First-principles data

CaTiN2 [I-42d], neutral N vacancy, N-rich
functional: r²SCAN
formation enthalpy: 4.12 eV

Ca6Ga2As2Se5 [P63/mmc], neutral Se vacancy, Se-rich
functional: r2SCAN+rVV10
formation enthalpy: 5.13 eV

Cu1 Hf3 In1 Pd2 Sn2 [P3m1], neutral V<sub>Cu</sub> defect, Cu-rich
functional: r²SCAN
formation enthalpy: 2.02 eV

neodymium iridate (Nd<sub>2</sub>Ir<sub>2</sub>O<sub>7</sub>) [Imm2], neutral V<sub>O</sub> defect, O-rich
functional: r²SCAN
formation enthalpy: 3.47 eV

Bi1 Li1 O8 W2 [P2/c], neutral V<sub>O</sub> defect, O-rich
functional: r²SCAN
formation enthalpy: 4.70 eV

Al1 Li1 N4 Si2 [Pc], neutral V<sub>N</sub> defect, N-rich
functional: r²SCAN
formation enthalpy: 5.71 eV

Cd1 Mg1 Se4 Zn2 [I-42m], neutral V<sub>Se</sub> defect, Se-rich
functional: r2SCAN+rVV10
formation enthalpy: 3.46 eV

InAlSb2 [P-4m2], neutral Al vacancy, Al-rich
functional: r2SCAN+rVV10
formation enthalpy: 2.75 eV